First-principles data

| compound | space group | functional | remark | total magnetic moment per atom [Bohr magnetons per atom] |
|---|---|---|---|---|
| TiNiP | No. 62 | DFT-PBE | - | 0.00 |
| LiMnS2 | C2/m | DFT-r2SCAN | not the ground state | 0.00 |